First-principles data

When the 99Ru Mössbauer spectrum of tetragonal Ti$_{5}$FeRu$_{4}$ (space group P4/mmm) is calculated with DFT-r2SCAN, the mean IS (vs. metallic Ru) is 0.05 mm/s.
When the 99Ru Mössbauer spectrum of orthorhombic HfTa$_{2}$Ru$_{3}$ (space group Cmmm) is calculated with DFT-r2SCAN, the mean IS (vs. metallic Ru) is -0.04 mm/s.
When the 99Ru Mössbauer spectrum of hexagonal URuGa (space group P$\bar{6}$2m) is calculated with DFT-r2SCAN, the mean IS (vs. metallic Ru) is 0.05 mm/s.
When the 99Ru Mössbauer spectrum of tetragonal ordered Mg$_{0.5}$Zn$_{0.5}$Ru (space group P4mm) is calculated with DFT-r2SCAN, the mean IS (vs. metallic Ru) is -0.17 mm/s.
We ran DFT-r2SCAN on the 99Ru Mössbauer spectrum of ZrTa5Ru6 (space group P2/m) and found that its mean IS (vs. metallic Ru) is -0.02 mm/s.
We ran DFT-r2SCAN on the 99Ru Mössbauer spectrum of tetragonal Sc$_{2}$Ru$_{5}$GeSi$_{2}$ (space group P4/mbm) and found that its mean IS (vs. metallic Ru) is -0.41 mm/s.
We ran DFT-r2SCAN on the 99Ru Mössbauer spectrum of hexagonal La$_{2}$Ru$_{12}$As$_{7}$ (space group P$\bar{6}$) and found that its mean IS (vs. metallic Ru) is -0.57 mm/s.
We ran DFT-r2SCAN on the 99Ru Mössbauer spectrum of orthorhombic Ti$_{3}$Ru$_{4}$Sn (space group Pmmm) and found that its mean IS (vs. metallic Ru) is -0.21 mm/s.